{"compound": "InSeTl", "space_group": "No. 12", "system": "+1.5% biaxial strain in the (001) plane, other dimensions held", "method": "DFT-LDA", "calculated band gap [eV]": 0.0}